DFT results

| formula | system | functional | remark | vertical level above valence band of GaN (charge +3 to +2) [eV] | relaxation energy after the vertical transition (charge +3 to +2) [eV] | vertical level above valence band of GaN (charge +2 to +3) [eV] | relaxation energy after the vertical transition (charge +2 to +3) [eV] | mass-weighted displacement ΔQ between the charge states (+3/+2) [amu^½ Å] |
|---|---|---|---|---|---|---|---|---|
| Ga vacancy near the pseudomorphic Al0.5Ga0.5N/GaN(0001) interface | 1.0 Å into the GaN from interface 1 (Ga-face (0001) GaN against Al0.5Ga0.5N), site bonded to 4 N | HSE06 hybrid DFT | one site in one model; a metastable level; the defect moves or rebonds away from this site; includes a wider rearrangement of the stack; this method missed its lab check; includes rebonding | 2.13 | 1.19 | -0.24 | 1.18 | 13.4 |